First-principles data

| crystal | space group | system | functional | remark | calculated largest eigenvalue gap in the neighborhood of the Fermi level [eV] | calculated energy gap between occupied and unoccupied states [eV] |
|---|---|---|---|---|---|---|
| RbZnI3 | C2/m | - | r²SCAN | - | 3.642 | 3.642 |
| Ga1 H1 K1 | C2/m | Rb substituting for K, 1/24 substitution | HSE06 | doubtful | 0.310 | 0.310 |